Computed values

Sc4C3 (I-43d), +1.5% biaxial strain in the (001) plane, other dimensions held by r2SCAN -> energy relative to the unstrained structure 4.823 meV/atom, mean in-plane stress σ∥ (positive = tensile) 3.806 GPa
Cu3AsTe4 (No. 121), applied [110]–[001] shear of +3% by PET-OMat-S (machine-learned potential) -> energy relative to the unstrained structure 1.575 meV/atom, shear stress τ 0.611 GPa
rokühnite (H4FeO2Cl2), +3% [001] uniaxial strain by PBEsol (remark: doubtful) -> energy relative to the unstrained structure 0.891 meV/atom
Hf4Zr2FeAs2 (No. 38), -2% [010] uniaxial strain by MACE-MPA-0 (machine-learned potential) -> energy relative to the unstrained structure 3.430 meV/atom, uniaxial stress (+ tensile, − compressive) -2.873 GPa
HfFe2Al (No. 225), +2% uniaxial deformation along [110], cell otherwise fixed by SevenNet-0 (machine-learned potential) -> energy relative to the unstrained structure 3.858 meV/atom, uniaxial stress (+ tensile, − compressive) 4.295 GPa
CdHgZn2Te4 (No. 6), -1.2% equibiaxial strain in (001) by PET-OMat-S (machine-learned potential) -> energy relative to the unstrained structure 1.984 meV/atom, mean in-plane stress σ∥ (positive = tensile) -0.807 GPa
Sc2TaNbO8 (Pnc2), +1.2% biaxial strain in the (001) plane by MACE-MPA-0 (machine-learned potential) -> energy relative to the unstrained structure 3.509 meV/atom, mean in-plane stress σ∥ (positive = tensile) 3.897 GPa
Ru2Ir3Co (No. 38), +2% uniaxial deformation along [100], cell otherwise fixed by SevenNet-0 (machine-learned potential) -> energy relative to the unstrained structure 7.312 meV/atom, uniaxial stress (+ tensile, − compressive) 8.142 GPa